Compound & Symmetry & System & Theory & Result \\
\hline
PtCuO$_2$ & Pmna, #53 & (110) surface, film 8.2 angstroms in thickness & GGA-PBEsol & near-Fermi-level density of states (DOS, window half-width ≈ 0.2 eV) 0.637 states/eV per atom \\
Sn2SSe3 & P21/m & sheet, 1 layer & LAK & ionization potential (IP) 6.40 eV \\
beta-Si3N4 & P63/m & C substituting for N (site 1 of 2), 1 in 24 & GGA-PBE & unit cell dimension a 7.707 angstrom; cell length c 2.922 angstrom; average distance from the dopant site to its 3 nearest neighbors 1.819 angstrom; volume change per atom 0.954 % \\
Ca$_4$PSbO & I4mm, #107 & - & GGA-PBEsol & softest optical mode frequency at q = 0 (negative if unstable) 93.69 cm⁻¹ \\